Simulation summary

Crystal	System	Theory	Remark	Result
InGaZnO4 (R3m) with Te on 11.1% of the In sites (1.4×10²¹ cm⁻³)	crystal with Ga and Zn in separate layers, periodic array of neutral dopants, at the undoped r2SCAN lattice, site symmetry m, no spin-orbit coupling	LAK on r²SCAN geometries	the same calculation in HSE06 missed its lab check; another form is close in energy, and other methods may prefer it	Fermi level relative to the valence band maximum 3.281 eV; upward shift of the absorption onset energy 1.314 eV; electron optical effective mass 0.515 m0; bare plasma frequency ωp 1.91 eV
F-43m ZnSe containing 6.9×10²⁰ cm⁻³ of Cl_Se defects (3.12% of Se sites)	neutral dopants in a periodic supercell, undoped r2SCAN lattice parameters, without SOC	TASK on r²SCAN geometries	the same calculation in HSE06 missed its lab check; the sampled k-points may miss some valleys	Fermi level relative to the valence band maximum 3.776 eV; upward shift of the absorption onset energy 1.085 eV; electron optical effective mass 0.420 m0; bare plasma frequency ωp 1.50 eV
F-43m ZnSe containing 6.9×10²⁰ cm⁻³ of Al_Zn defects (3.12% of Zn sites)	neutral dopants in a periodic supercell, undoped r2SCAN lattice parameters, without SOC	DFT-r2SCAN	the same calculation in HSE06 missed its lab check; the sampled k-points may miss some valleys	Fermi level relative to the valence band maximum 3.006 eV; upward shift of the absorption onset energy 1.278 eV; electron optical effective mass 0.394 m0; bare plasma frequency ωp 1.55 eV
MgZnO₂ in space group Pmc2₁ with 3.12% Ce substitution on the Mg sublattice, 6.6×10²⁰ cm⁻³	ordered alloy supercell, periodic charge-neutral doping, pristine r2SCAN lattice constants, SOC not included	TASK on r²SCAN geometries	the same calculation in HSE06 missed its lab check	Fermi level relative to the valence band maximum 4.383 eV; upward shift of the absorption onset energy 0.609 eV; electron optical effective mass 0.499 m0; bare plasma frequency ωp 1.35 eV
rutile GeO₂ (P42/mnm) doped with F on 3.12% of the O sites (2.2×10²¹ cm⁻³)	neutral dopants in a periodic supercell, undoped r2SCAN lattice parameters, without SOC	DFT-r2SCAN	the same calculation in HSE06 missed its lab check	Fermi level relative to the valence band maximum 3.906 eV; upward shift of the absorption onset energy 1.754 eV; electron optical effective mass 0.561 m0; bare plasma frequency ωp 2.35 eV
MgZnO₂:Ce (space group Pmc2₁) with Ce substituting 6.25% of Mg, [Ce_Mg] = 1.3×10²¹ cm⁻³	ordered alloy supercell, periodic charge-neutral doping, pristine r2SCAN lattice constants, SOC not included	TASK on r²SCAN geometries	the same calculation in HSE06 missed its lab check	Fermi level relative to the valence band maximum 4.681 eV; upward shift of the absorption onset energy 0.911 eV
GaAlAs2 (P-4m2) with Se on 3.12% of the As sites (6.8×10²⁰ cm⁻³)	ordered alloy, periodic array of neutral dopants, at the undoped r2SCAN lattice, no spin-orbit coupling	DFT-r2SCAN	the same calculation in HSE06 missed its lab check; the sampled k-points may miss some valleys	Fermi level relative to the valence band maximum 1.898 eV; upward shift of the absorption onset energy 0.383 eV; electron optical effective mass 0.326 m0; bare plasma frequency ωp 1.70 eV